Task: estimate the G0W0@ωB97X-D3(BJ)//ωB97X-D3(BJ) result for gaseous SbCl3(thf) (name: trichloro(tetrahydrofuran)antimony) (remark: not checked against measurements).
Answer: ionization energy of occupied level 20, counted from the highest, degenerate levels grouped 20.5 eV, ionization energy of occupied level 21, counted from the highest, degenerate levels grouped 24.3 eV, ionization energy of occupied level 22, counted from the highest, degenerate levels grouped 24.4 eV, ionization energy of occupied level 23, counted from the highest, degenerate levels grouped 25.2 eV, ionization energy of occupied level 24, counted from the highest, degenerate levels grouped 25.5 eV and ionization energy of occupied level 25, counted from the highest, degenerate levels grouped 32.4 eV

Task: estimate the HSE06 result for Ti replacing Zn in zincblende zinc sulfide (F-43m, no. 216) (in its lowest form at each charge) (remark: not checked against measurements).
Answer: (2+/+) CTL above the VBM 0.66 eV, pressure derivative of the (+2/+1) level position above the valence-band maximum -31 meV/GPa and pressure dependence of the (+2/+1) level depth below E_C, d(E_C − E_T)/dP 94 meV/GPa

Task: estimate the PBEsol on HSE06 geometries result for a B–N defect pair (B_Al–N_i) in w-aluminum nitride (charge 0, spin 1/2, about Cs symmetry, nucleus: Al with 4 N at 1.88 to 1.91 Å, 4.21 Å from the atom with the most spin, mean of 2 alike).
Answer: e²qQ/h of ²⁷Al 1.64 MHz and local spin population from Voronoi analysis 0.004 electrons

Task: estimate the ωB97M-V/SMD//B3LYP-D4 result for the wet-etch step in which H3PO4 in water breaks the Sn-O bond of the SnO2 cluster model SnF3-OSn(OH)3 (3 further explicit waters, etchant at 1 mol/L, a path on which the metal first binds the new group) (remark: this method missed its lab check; includes the metal's uptake of water; the metal may hold too few waters; forms with a further bridge, which can be much lower, were left out).
Answer: electronic energy of the pre-reaction complex with respect to the separated reactants -233.7 kJ mol⁻¹, electronic energy, with respect to the isolated reactants, of the intermediate with the bond unbroken and a new group other than H2O bound to the metal centre -285.9 kJ mol⁻¹ and ΔE_elec of the product complex vs. separated reactants -249.3 kJ mol⁻¹

Q: What does rev-vdW-DF2 give for CH3CHO adsorbed on the Ir(100) surface (remark: this method missed its lab check on binding energies; some starts fell apart, so it may be short-lived)?
A: The harmonic ΔG_ads at 200 °C, 10 Pa is 0.16 eV, the harmonic ΔG_ads at 300 °C, 10 Pa is 0.42 eV and the harmonic ΔG_ads at 400 °C, 10 Pa is 0.69 eV.

Task: estimate the RPBE ΔSCF on r²SCAN+rVV10 geometries result for a C atom (in C8H22N2Si; bonded to 3 H and C; C-C 1.52 Å; one of 5 alike) of reacted SiH2(NHtBu)2 (turned into C8H23N2Si (with H from the slab, on Ru)) on Ru(0001), with a full layer of H in fcc hollows (coverage 0.63 per nm²) (remark: its lab check passed, but had no case like this; other products may be lower; the hole is probably overscreened in this small cell).
Answer: C 1s binding energy (referenced to the Fermi level, calibrated to one measured line) 285.37 eV

Task: estimate the r²SCAN + defect scattering theory result for C at a vacancy of Cu near Cu on Al's site in Al3Cu2 (P-3m1, no. 164) (replacing one 2d Al atom) (remark: not checked against measurements; may depend on the cell's size).
Answer: Δρ_0,avg/c in the dilute limit 38.6 μΩ cm per at.%, Δρ_0,a/c in the dilute limit 33.6 μΩ cm per at.% and dilute-limit defect resistivity per at.% for current along c 48.7 μΩ cm per at.%

Task: estimate the r²SCAN result for a Mg–vacancy defect pair (Mg_Hf–V_O) in HZO (HfZrO4) (Pc, no. 7) (an ordered alloy, in its lowest form at each charge) (remark: not checked against measurements).
Answer: algebraically smallest eigenvalue of P_ij, the elastic dipole tensor, in the -2 charge state with E_F at the valence-band edge (positive if the crystal expands) -5.3 eV, middle eigenvalue of the elastic dipole tensor, charge state -2, E_F at the valence band maximum (positive for lattice expansion) -2.1 eV and largest principal value of the elastic dipole tensor in charge state -2 with the Fermi level at the VBM (positive for lattice expansion) 4.4 eV